| crystal | space group | system | method | remark | computed bandgap [eV] | experiment |
|---|---|---|---|---|---|---|
| monoclinic CsFH | C2/m, monoclinic | - | DFT (PBEsol) | - | 5.7 | - |
| ZrSn2GeO8 | I-4 | - | HSE06 hybrid DFT | - | 4.0 | - |
| trigonal Al$_6$As$_2$N$_3$P | P31m, trigonal | - | SG4 | - | 0.0 | - |
| monoclinic Gd$_2$O$_7$Si$_2$ | C2/m, monoclinic | biaxially strained by +1.5% in the (100) plane | HSE06 hybrid DFT | - | 6.3 | - |
| K2HgSiSe4 | I-42m | - | HISS | - | 3.2 | - |
| rhombohedral magnesium cadmium zinc oxide Mg$_2$CdZnO$_4$ | R$\bar{3}$m, rhombohedral | uniaxially strained by +1% along [0001] | r2SCAN meta-GGA | - | 2.3 | - |
| 1T-HfSe$_2$ | P$\bar{3}$m1, trigonal | uniaxially strained by -0.8% along [11$\bar{2}$0] | rev-vdW-DF2 | doubtful: two programs disagree under rev-vdW-DF2 | 0.3 | unstrained HfSe2 (P-3m1): band gap = 1.1 eV |
| monoclinic N$_2$OZr$_2$ | C2/m, monoclinic | - | BEEF-vdW | - | 2.3 | - |
| AlBN2 | P-4m2 | +2.25% shear strain between [100] and [001] | PBEsol+D3(BJ) | - | 2.9 | - |
| rhombohedral Cd$_3$HgS$_2$Se$_2$ | R3m, rhombohedral | [0001], [11$\bar{2}$0] shear strain component = +2.25% | r2SCAN meta-GGA | - | 0.5 | - |
| rhombohedral MgSe$_3$Te$_2$Zn$_4$ | R3m, rhombohedral | - | r2SCAN meta-GGA | - | 1.1 | - |
| orthorhombic titanium molybdenum germanide TiMoGe$_4$ | F222, orthorhombic | - | HISS | - | 0.0 | - |
| NbRhNi | P63/mmc | - | TASK | - | 0.0 | - |
| SrFe2PAs | I4mm | - | HISS+SOC | - | 0.0 | - |
| cubic cadmium hafnium oxide Cd$_6$HfO$_8$ | Fm$\bar{3}$m, cubic | - | HSE06 hybrid DFT | - | 1.6 | - |
| Sn3Ge | Fm-3m | - | DFT (PBEsol) | - | 0.0 | - |